Computed values

We ran LAK on r²SCAN geometries on a Ga atom (with a share of the trapped electrons; neighbours O at 1.91, 1.98 and 1.98 Å; nearest metal Ga at 2.54 Å; 1.79 Å from the defect) at an O vacancy holding one H (charge -1; as H on metal; the missing O was bonded to 1 In and 2 Ga; nearest metals Ga at 1.7 Å, Ga at 1.8 Å, In at 2.4 Å, Zn at 2.8 Å and Zn at 3.2 Å) in amorphous InGaZnO4 (remark: such values missed their lab check; a learned potential made the glass; metals trap two of the electrons, and in HSE06 such forms are almost never as stable as charge +1) and found that its ⁷¹Ga quadrupolar coupling constant C_Q is -29.4 MHz and its electric-field-gradient (EFG) asymmetry η is 0.37.
We ran rev-vdW-DF2 on the band of the Si-O stretch of OH bonded to Si (mixed with the motion of the slab's own bonds; 2 modes per cell) at the reacting site before the step O-HfCl3* + iPrOH → O-HfCl2(OiPr)* + HCl (earlier: HfCl4 binds at O-H and loses Cl as HCl) on alpha-cristobalite SiO$_{2}$ (101) surface carrying 4.9 × 10¹⁴ single silanols/cm² (1.6 nm² per periodic cell) (remark: not checked against measurements) and found that its I$_{IR}$ per cell (E ⊥ surface) is 2.4 km/mol.
We ran r2SCAN meta-GGA on a normal Si-Si bond with 2 extra H atoms near the interface of SiO$_{2}$ on the (001) face of Si$_{0.75}$Ge$_{0.25}$ strained to Si (Si$_{0.75}$Ge$_{0.25}$ side of interface 1, d = 1.5 Å) (remark: one site in one model; not checked against measurements) and found that its total energy gain from adding 2 free H atoms, charge state +2 throughout is 4.22 eV.
When bromine trapped by the nitrogen vacancy in cubic WN (No. 221) is calculated with RPBE on rescaled r²SCAN geometries (remark: not checked against measurements; the lowest interstitial has a host atom off its site, which may take a high barrier to reach; in the undisturbed crystal it would dissolve less, bind to vacancies much more strongly and perhaps move faster; the small cell strains the interstitial, raising its energy; the small cell strains the trapped impurity, raising its energy), the log10 of the vacancy concentration per host atom required to trap 50% of the Br at 100 °C is -37.2, the log10 of the vacancy concentration per host atom required to trap 50% of the Br at 400 °C is -20.3 and the log10 of the vacancy concentration per host atom required to trap 50% of the Br at 800 °C is -12.4.
We ran optB86b-vdW on r²SCAN geometries on Pd migration by the vacancy mechanism in Mo3Al (Pm-3n) (on Mo's site, paired with a vacancy of Mo, rich limits set by the pure elements or spontaneous vacancies, ignoring other compounds) (remark: the same calculation in r2SCAN missed its lab check; an upper bound; diffusion in real samples may be far faster) and found that its activation energy for diffusion including vacancy formation in the molybdenum-rich limit is 5.51 eV and its activation energy for diffusion including vacancy formation in the aluminum-rich limit is 5.21 eV.
When a free-standing (100) film of 8 cation layers cut from tetragonal (P42/nmc) ZrO2 (indexed on a 3.6 × 3.6 × 5.2 Å cell, with 3 × (O added as a peroxide) on each face per 37 Å² cell) is calculated with r²SCAN+rVV10 (remark: not checked against measurements; only metastable; rough), the ΔE(S→T) is 3.8 eV.
When the band of the Si-O stretch of OH bonded to Si (the higher in wavenumber of 2 such; one mode per cell) on β-Si3N4(0001) with 6.0 OH and 6.0 NH per nm² (1.5 nm² cell) is calculated with GGA-PBEsol (remark: such values missed their lab check in r2SCAN+rVV10), the harmonic vibrational wavenumber ν̃ is 934 cm-1.
When gaseous Ru(HCOO)(MeCp) is calculated with ωB97X-D3(BJ), the net dipole moment is 1.98 D.
When the aqueous Ge–Si cleavage intermediate of Ge(OH)F$_{2}$-SiH$_{3}$ (cluster model for SiGe) with HF as the attacking reagent (3 further explicit waters, etchant at 1 mol/L, associative path; at this point: adduct) is calculated with ωB97M-V/SMD//B3LYP-D4, the Wiberg bond index (WBI) for the Ge-Si bond to the departing group is 0.91, the charge of the central Ge in Knizia's intrinsic atomic orbital scheme is 1.42 e and the IAO partial charge of the leaving silicon atom is 0.44 e.
We ran ωB97M-V/C-PCM//B3LYP-D4 on the reaction Si(OH)$_{3}$-OAl(OH)$_{2}$(H$_{2}$O) + H$_{3}$PO$_{4}$ (aqueous Si–O cleavage, Al silicate cluster model) (associative attack at 1 molar etchant, with 3 more water molecules included explicitly) (remark: this method missed its lab check; includes the metal's uptake of water; the metal may hold too few waters; forms with a further bridge, which can be much lower, were left out) and found that its reactant-complex free energy at 25 °C, referenced to the free reactants is -12.9 kJ/mol, its ΔG‡(TS1) vs. separated reactants (Si–O formation + H transfer, 25 °C) is 28.1 kJ/mol, its free energy ΔG of the reaction intermediate referenced to infinitely separated reactants (adduct, 25 °C) is 14.9 kJ/mol and its Gibbs energy at 25 °C of the second transition state, where the silicon–oxygen bond breaks, referenced to infinitely separated reactants is 35.9 kJ/mol.
When the surface reaction SiH$_{3}$Cl_ad → SiH$_{3}$_ad + Cl_ad on Si-terminated Mo$_{3}$Si(110) in the presence of 7.4 coadsorbed Br per nm² (slab cell with a surface area of 1.35 nm²) is calculated with RPBE//rev-vdW-DF2 (remark: the layer rearranges into a higher form than its reference, and a lower one may exist; the reactant is unbound in this method, so this means little), the activation energy from the adsorbed reactant is 2.27 eV.
When gaseous BCl2(NiPr2) (name: dichloro(diisopropylamino)borane) is calculated with PBE0-D3(BJ)//ωB97X-D3(BJ) (remark: not checked against measurements), the ionization energy (adiabatic) is 8.38 eV.
We ran ωB97X-D3(BJ) on the reactant complex (RC) for the ligand-exchange reaction Mo(CH$_{3}$)$_{2}$F$_{4}$ + Al(CH$_{3}$)$_{3}$ → Mo(CH$_{3}$)$_{3}$F$_{3}$ + Al(CH$_{3}$)$_{2}$F in the gas phase (calculated as a singlet) and found that its r_Mo–F (bond cleaved in the reaction) is 2.02 Å, its MBO(Mo–F) for the bond broken during the reaction is 0.51, its r_Al–C (bond cleaved in the reaction) is 1.98 Å, its MBO(Al–C) for the bond broken during the reaction is 1.02, its r_Mo–C (bond formed during the reaction) is 3.90 Å and its Mo–C Mayer BO (bond made in the reaction) is 0.00.
When the F-43m phase of AlAs with Ge-for-Al substitution at 6.25% of the Al positions (doping level 1.4×10²¹ cm⁻³) (periodic dopants in charge state q = 0, undoped lattice parameters from r2SCAN) is calculated with r2SCAN meta-GGA (remark: not checked against measurements), the mean linear strain ε$_{lin}$ if the fixed-cell constraint were released is 0.232 %, the fractional lattice constant change divided by dopant number density is 1.70 Å3 and the computed lattice-strain contribution to the doping-induced band gap change is 0.011 eV.
When an N dangling bond (backed by two Si and one Ga) with added F near the interface of Si3N4 on the polar faces of Al0.25Ga0.75N (1.4 Å into the amorphous Si3N4 from interface 1, the metal face, (0001), of Al0.25Ga0.75N against Si3N4) is calculated with TASK (remark: one site in one model; one charge is only metastable; the glass itself may hold the carrier; a lower structure may be missing; a nearby site is lower; a lower state of another sort isn't counted; the carrier is trapped on other atoms nearby; the same calculation in HSE06 missed its lab check), the thermodynamic charge transition level ε(+1/0) referenced to the Al$_{0.25}$Ga$_{0.75}$N valence band maximum is 0.25 eV.
When the first transition state in the aqueous cleavage of the Ge-Ge bond of Ge(OGeH3)2(GeH3)-GeH3 (a cluster model of germanium under its native oxide) by OH⁻ (3 further explicit waters, etchant at 1 mol/L, associative path; at this point: Ge-O forms) is calculated with B3LYP-D4/C-PCM, the Ge–Ge(leaving group) distance is 2.450 Å, the imaginary-mode frequency ν$_{i}$ (magnitude) is 82 cm-1, the interatomic distance r(Ge-O) for the developing bond is 3.298 Å and the angle of the bond being formed to the leaving-group bond is 73 deg.
When Ca on Al's site next to Ge on Al's site in α-Al2O3 (R-3c) (charge +1, spin 1/2, about C1 symmetry, nucleus: O with 4 Al at 1.84 to 1.98 Å, 2.8 Å from the atom with the most spin) is calculated with HSE06 hybrid DFT, the ¹⁷O HFC principal value A$_{ii}$ (lowest in magnitude) is 0.78 MHz, the oxygen-17 hyperfine interaction tensor eigenvalue with the middle absolute value is 0.82 MHz, the oxygen-17 hyperfine interaction tensor eigenvalue farthest from zero is -11.8 MHz and the core spin-polarisation contribution to A$_{iso}$(¹⁷O) is 3.30 MHz.
When Os diffusing by the vacancy mechanism in tetragonal CuAl$_{2}$ (No. 140) (Al-site species + V_Al pair, chemical-potential range cut off by elemental precipitation or spontaneous vacancies, stability against other compounds not imposed) is calculated with RPBE on r²SCAN geometries (remark: the same calculation in r2SCAN missed its lab check; diffusion in real samples may be far faster), the activation energy for diffusion including vacancy formation in the copper-rich limit is 1.80 eV and the activation energy for diffusion including vacancy formation in the aluminum-rich limit is 2.03 eV.
When an ordered monolayer of the phosphonic acid C6H7O3P (R-PO(OH)2 → RPO3H* + ½ H2, R = phenyl) on bare Cu(110) (4.46 molecules per nm², 2 per cell) is calculated with optB88-vdW on rev-vdW-DF2 geometries (remark: this kind of calculation missed its lab check; such changes were mostly too negative; noisy by about 0.05 eV; a thicker slab binds a little more weakly; a proton has passed between the heads, so the equation gives their average form), the work-function modification Δϕ due to the coating is -1.27 eV.
When CCHCHC(O)CCHCHC* → CCHCHCO* + CCHCHC* on Pt(111) is calculated with harmonic transition-state theory on r²SCAN+rVV10//rev-vdW-DF2 (remark: the same calculation in rev-vdW-DF2 missed its lab check on barriers), the log10(k$_{1}$/s⁻¹), forward step, T = 200 °C is 4.4, the log10(k$_{1}$/s⁻¹), forward step, T = 300 °C is 5.9, the log10(k$_{1}$/s⁻¹), forward step, T = 400 °C is 7.0 and the log₁₀(k_−1/s⁻¹), reverse step, per site with θ = 1 for each reacting adsorbate, T = 300 °C is 0.2.
We ran LAK on r²SCAN geometries on an O atom (bonded to 2 Ga and 1 Zn at 1.83 to 2.01 Å) in amorphous Ga-Zn oxide (Ga:Zn = 5:1) (defect-free, quenched sample 3) (remark: such values missed their lab check; a learned potential made the glass) and found that its ¹⁷O quadrupolar coupling constant C_Q is 4.33 MHz.
When an interstitial Be atom paired with a Mn substitutional on Ga ($\mathrm{Be_{i}}$–$\mathrm{Mn_{Ga}}$) in wurtzite GaN (No. 186) (charge +1, spin 5/2, about Cs symmetry, nucleus: Ga with 4 N at 1.88 to 2.03 Å and 1 Be at 2.27 Å, 3.6 Å from the atom with the most spin, mean of 2 alike) is calculated with HSE06 hybrid DFT (remark: the isotropic part lacks core polarization), the gallium-69 contact hyperfine constant is 8.74 MHz and the axial hyperfine coupling constant b of ⁶⁹Ga (with A∥ = a + 2b) is 0.58 MHz.
When P on Te's site next to interstitial H in ZnTe (F-43m) (charge 0, C3v symmetry, local vibrational mode: the highest of 7 found about its light atoms, mainly a stretch of P-H) is calculated with PBEsol at r²SCAN's lattice (remark: the defect has a further local mode, which wasn't calculated), the harmonic frequency calculated in the 64-atom host supercell with one k-point is 2138 cm-1.
When a Cl atom (bonded to W; Cl-W 2.31 Å) of intact adsorbed WCl6 on bare Ir(111) (coverage 0.98 per nm²) is calculated with RPBE ΔSCF on r²SCAN+rVV10 geometries (remark: not checked against measurements; at best metastable, as a reacted form is lower), the Cl 2p3/2 BE shift (after adding the work function of the surface without adsorbates, reference: Cl attached to W in WCl$_{6}$ vapor) is -2.29 eV.